* MgZn2-type ScOs<sub>2</sub>: TASK (remark: not checked against measurements) ρλ along the a axis at constant λ 17.9 ×10⁻¹⁶ Ω m², ρ₀λ product along c (constant mean free path approximation) 6.08 ×10⁻¹⁶ Ω m², orientation-averaged ρ₀λ figure of merit in the constant-mean-free-path approximation 10.9 ×10⁻¹⁶ Ω m²
* CsCl-type YIn, at the r2SCAN equilibrium geometry: DFT-PBEsol resistivity–mean free path product, constant-λ approximation 21.5 ×10⁻¹⁶ Ω m²
* CaCu (P21/m), r2SCAN structure, axes b < a < c: LAK resistivity × mean free path (constant MFP, based on direction-averaged conductivity) 18.2 ×10⁻¹⁶ Ω m²
* alpha-YC<sub>2</sub>: r2SCAN with spin–orbit coupling (remark: not checked against measurements) ρλ along the a axis at constant λ 12.6 ×10⁻¹⁶ Ω m², ρ₀λ product along c (constant mean free path approximation) 8.18 ×10⁻¹⁶ Ω m², orientation-averaged ρ₀λ figure of merit in the constant-mean-free-path approximation 10.7 ×10⁻¹⁶ Ω m²
* BaIrGe<sub>3</sub> (#107), at the r2SCAN equilibrium geometry: DFT-HSE06 ρλ along the a axis at constant λ 25.2 ×10⁻¹⁶ Ω m², ρ₀λ product along c (constant mean free path approximation) 16.2 ×10⁻¹⁶ Ω m², resistivity × mean free path (constant MFP, based on direction-averaged conductivity) 21.3 ×10⁻¹⁶ Ω m²
* Ta2Be (I4/mcm): DFT-PBEsol (remark: not checked against measurements) ρλ along the a axis at constant λ 13.6 ×10⁻¹⁶ Ω m², ρ₀λ product along c (constant mean free path approximation) 7.36 ×10⁻¹⁶ Ω m², orientation-averaged ρ₀λ figure of merit in the constant-mean-free-path approximation 10.6 ×10⁻¹⁶ Ω m²
* A15 V<sub>3</sub>Sb (#223), at the r2SCAN equilibrium geometry: LAK resistivity–mean free path product, constant-λ approximation 34.2 ×10⁻¹⁶ Ω m²
* Cu3Au-type Pt<sub>3</sub>Sn, at the r2SCAN equilibrium geometry: DFT-HSE06 (remark: the lattice has imaginary phonons at 295 K in one or more functionals) resistivity–mean free path product, constant-λ approximation 35.1 ×10⁻¹⁶ Ω m²
* MoNi3 (Pmmn), r2SCAN structure, axes a < c < b: DFT-HSE06 ρλ along the a axis at constant λ 26.4 ×10⁻¹⁶ Ω m², resistivity–mean free path product for transport along b, constant-λ approximation 4.70 ×10⁻¹⁶ Ω m², ρ₀λ product along c (constant mean free path approximation) 27.0 ×10⁻¹⁶ Ω m², resistivity × mean free path (constant MFP, based on direction-averaged conductivity) 10.4 ×10⁻¹⁶ Ω m²
* Zr<sub>2</sub>Ga<sub>3</sub> (#43), after r2SCAN structural relaxation, unit cell with c < a < b: DFT-PBEsol ρλ along the a axis at constant λ 23.3 ×10⁻¹⁶ Ω m², resistivity–mean free path product for transport along b, constant-λ approximation 27.2 ×10⁻¹⁶ Ω m², ρ₀λ product along c (constant mean free path approximation) 13.6 ×10⁻¹⁶ Ω m², resistivity × mean free path (constant MFP, based on direction-averaged conductivity) 19.5 ×10⁻¹⁶ Ω m²
* SrNi<sub>12</sub>B<sub>6</sub> (#166), at the r2SCAN equilibrium geometry: r2SCAN with spin–orbit coupling ρλ along the a axis at constant λ 14.5 ×10⁻¹⁶ Ω m², ρ₀λ product along c (constant mean free path approximation) 14.4 ×10⁻¹⁶ Ω m², resistivity × mean free path (constant MFP, based on direction-averaged conductivity) 14.5 ×10⁻¹⁶ Ω m²
* Pt2In3 (P-3m1), r2SCAN structure: r2SCAN with spin–orbit coupling ρλ along the a axis at constant λ 16.1 ×10⁻¹⁶ Ω m², ρ₀λ product along c (constant mean free path approximation) 31.9 ×10⁻¹⁶ Ω m², resistivity × mean free path (constant MFP, based on direction-averaged conductivity) 19.3 ×10⁻¹⁶ Ω m²
* body-centered cubic Sr, at the r2SCAN equilibrium geometry: LAK resistivity–mean free path product, constant-λ approximation 23.6 ×10⁻¹⁶ Ω m²
* Sc3MgRu2 (P4/mmm): r2SCAN with spin–orbit coupling (remark: not checked against measurements) ρλ along the a axis at constant λ 12.9 ×10⁻¹⁶ Ω m², ρ₀λ product along c (constant mean free path approximation) 11.6 ×10⁻¹⁶ Ω m², orientation-averaged ρ₀λ figure of merit in the constant-mean-free-path approximation 12.4 ×10⁻¹⁶ Ω m²
* BaPt (#194), at the r2SCAN equilibrium geometry: DFT-r2SCAN ρλ along the a axis at constant λ 51.3 ×10⁻¹⁶ Ω m², ρ₀λ product along c (constant mean free path approximation) 47.4 ×10⁻¹⁶ Ω m², resistivity × mean free path (constant MFP, based on direction-averaged conductivity) 49.9 ×10⁻¹⁶ Ω m²
* CsCl-type LaMg, at the r2SCAN equilibrium geometry: DFT-HSE06 resistivity–mean free path product, constant-λ approximation 16.4 ×10⁻¹⁶ Ω m²
* TiSb<sub>2</sub> (#140), at the r2SCAN equilibrium geometry: DFT-PBEsol ρλ along the a axis at constant λ 79.3 ×10⁻¹⁶ Ω m², ρ₀λ product along c (constant mean free path approximation) 58.9 ×10⁻¹⁶ Ω m², resistivity × mean free path (constant MFP, based on direction-averaged conductivity) 71.1 ×10⁻¹⁶ Ω m²
* CrB-type ScSi (#63): DFT-r2SCAN (remark: not checked against measurements) ρλ along the a axis at constant λ 41.7 ×10⁻¹⁶ Ω m², resistivity–mean free path product for transport along b, constant-λ approximation 29.8 ×10⁻¹⁶ Ω m², ρ₀λ product along c (constant mean free path approximation) 7.00 ×10⁻¹⁶ Ω m², orientation-averaged ρ₀λ figure of merit in the constant-mean-free-path approximation 15.0 ×10⁻¹⁶ Ω m²
* Ti<sub>2</sub>ReB<sub>2</sub> (#127), at the r2SCAN equilibrium geometry: DFT-HSE06 ρλ along the a axis at constant λ 31.6 ×10⁻¹⁶ Ω m², ρ₀λ product along c (constant mean free path approximation) 11.2 ×10⁻¹⁶ Ω m², resistivity × mean free path (constant MFP, based on direction-averaged conductivity) 19.7 ×10⁻¹⁶ Ω m²
* Li<sub>2</sub>CuP (#194), at the r2SCAN equilibrium geometry: DFT-r2SCAN ρλ along the a axis at constant λ 36.2 ×10⁻¹⁶ Ω m², ρ₀λ product along c (constant mean free path approximation) 121 ×10⁻¹⁶ Ω m², resistivity × mean free path (constant MFP, based on direction-averaged conductivity) 47.2 ×10⁻¹⁶ Ω m²
* ThSi2-type YSi2 (I41/amd), r2SCAN structure: r2SCAN with spin–orbit coupling ρλ along the a axis at constant λ 13.8 ×10⁻¹⁶ Ω m², ρ₀λ product along c (constant mean free path approximation) 10.3 ×10⁻¹⁶ Ω m², resistivity × mean free path (constant MFP, based on direction-averaged conductivity) 12.4 ×10⁻¹⁶ Ω m²
* Pt5TlSi (P4/mmm), r2SCAN structure: LAK ρλ along the a axis at constant λ 13.1 ×10⁻¹⁶ Ω m², ρ₀λ product along c (constant mean free path approximation) 17.8 ×10⁻¹⁶ Ω m², resistivity × mean free path (constant MFP, based on direction-averaged conductivity) 14.4 ×10⁻¹⁶ Ω m²
* WCoB (#62), relaxed using the r2SCAN functional, b the shortest axis and c the longest: r2SCAN with spin–orbit coupling ρλ along the a axis at constant λ 54.2 ×10⁻¹⁶ Ω m², resistivity–mean free path product for transport along b, constant-λ approximation 28.3 ×10⁻¹⁶ Ω m², ρ₀λ product along c (constant mean free path approximation) 51.8 ×10⁻¹⁶ Ω m², resistivity × mean free path (constant MFP, based on direction-averaged conductivity) 41.0 ×10⁻¹⁶ Ω m²
* LaZnGa (#194), at the r2SCAN equilibrium geometry: DFT-HSE06 ρλ along the a axis at constant λ 28.0 ×10⁻¹⁶ Ω m², ρ₀λ product along c (constant mean free path approximation) 45.2 ×10⁻¹⁶ Ω m², resistivity × mean free path (constant MFP, based on direction-averaged conductivity) 32.1 ×10⁻¹⁶ Ω m²
* Ti<sub>4</sub>P<sub>3</sub> (#220), at the r2SCAN equilibrium geometry: DFT-r2SCAN resistivity–mean free path product, constant-λ approximation 16.3 ×10⁻¹⁶ Ω m²
* theta-TaN (#187): DFT-PBEsol (remark: not checked against measurements) ρλ along the a axis at constant λ 154 ×10⁻¹⁶ Ω m², ρ₀λ product along c (constant mean free path approximation) 270 ×10⁻¹⁶ Ω m², orientation-averaged ρ₀λ figure of merit in the constant-mean-free-path approximation 180 ×10⁻¹⁶ Ω m²
* Pd3In (Pm-3m), r2SCAN structure: DFT-HSE06 resistivity–mean free path product, constant-λ approximation 11.3 ×10⁻¹⁶ Ω m²
* CaHgSn (#186), at the r2SCAN equilibrium geometry: DFT-PBEsol ρλ along the a axis at constant λ 49.4 ×10⁻¹⁶ Ω m², ρ₀λ product along c (constant mean free path approximation) 104 ×10⁻¹⁶ Ω m², resistivity × mean free path (constant MFP, based on direction-averaged conductivity) 59.9 ×10⁻¹⁶ Ω m²
* LaZn<sub>4</sub> (#63), after r2SCAN structural relaxation, unit cell with c < a < b: DFT-HSE06 ρλ along the a axis at constant λ 18.9 ×10⁻¹⁶ Ω m², resistivity–mean free path product for transport along b, constant-λ approximation 18.7 ×10⁻¹⁶ Ω m², ρ₀λ product along c (constant mean free path approximation) 14.7 ×10⁻¹⁶ Ω m², resistivity × mean free path (constant MFP, based on direction-averaged conductivity) 17.2 ×10⁻¹⁶ Ω m²
* LiNi<sub>2</sub>P<sub>2</sub> (#139), at the r2SCAN equilibrium geometry: DFT-HSE06 ρλ along the a axis at constant λ 10.8 ×10⁻¹⁶ Ω m², ρ₀λ product along c (constant mean free path approximation) 12.4 ×10⁻¹⁶ Ω m², resistivity × mean free path (constant MFP, based on direction-averaged conductivity) 11.3 ×10⁻¹⁶ Ω m²
* YMgPd (#189), at the r2SCAN equilibrium geometry: DFT-r2SCAN ρλ along the a axis at constant λ 24.4 ×10⁻¹⁶ Ω m², ρ₀λ product along c (constant mean free path approximation) 10.2 ×10⁻¹⁶ Ω m², resistivity × mean free path (constant MFP, based on direction-averaged conductivity) 16.6 ×10⁻¹⁶ Ω m²
* LaIrIn<sub>5</sub> (#123), at the r2SCAN equilibrium geometry: DFT-HSE06 ρλ along the a axis at constant λ 17.0 ×10⁻¹⁶ Ω m², ρ₀λ product along c (constant mean free path approximation) 26.2 ×10⁻¹⁶ Ω m², resistivity × mean free path (constant MFP, based on direction-averaged conductivity) 19.2 ×10⁻¹⁶ Ω m²